DFT results

Cd$_{3}$Te$_{4}$Zn (space group P$\bar{4}$3m) | r2SCAN+rVV10 | ΔE$_{f}$: -0.51 eV/atom